Computed values

formula; symmetry; system; method; remark; E_surf [J m⁻²]; experiment
ordered Cd0.75Hg0.25Te; P3m1; (11-20)-oriented surface, slab thickness = 11.5 Å; PBEsol; -; 0.21; -
Sc3Zn2Ga intermetallic; P-3m1; (11-20)-oriented surface, slab thickness = 7.0 Å; PBEsol; -; 1.44; -
RhPt8Pd2 intermetallic; C2/m; (1 0 0)-oriented surface, slab thickness = 20.3 Å; PBEsol; -; 2.16; -
Nb6Ni7; R-3m; (10-11) surface, 12.4 Å film; r2SCAN; -; 2.70; -
AuCu3-type YSn3; -; (1 1 1)-oriented surface, slab thickness = 10.7 Å; r2SCAN; -; 0.45; -
V3Ru4Zn intermetallic; R-3m; (11-20)-oriented surface, slab thickness = 10.5 Å; WC; doubtful: it includes the strain energy of another functional's geometry; 2.92; -
CoCu3Al6; P3m1; (11-20) surface, 4.1 Å film; r2SCAN+rVV10; -; 1.65; -
MnCo3Ga2; Cmmm; (010) surface, 11.9 Å film; HSE06; doubtful: it includes the strain energy of another functional's geometry; 1.02; -
RhAl6Ge2 (rhodium aluminum germanide); P-62m; (10-10)-oriented surface, slab thickness = 17.5 Å; r2SCAN; -; 0.74; -
MgLa2ZrO6 (magnesium lanthanum zirconium oxide); P2_1/c; (0 1 0)-oriented surface, slab thickness = 11.5 Å; r2SCAN+D3(BJ); -; 1.49; -
TiMo6 intermetallic; Fmmm; (1 0 0)-oriented surface, slab thickness = 7.8 Å; EAM (force field); -; 2.34; -
SC16 GaAs; Pa-3; (001) surface, 6.9 Å film; LDA; doubtful: it includes the strain energy of another functional's geometry; 0.48; GaAs (zinc-blende, F-43m): surface energy = 0.86 J/m² ((110) face)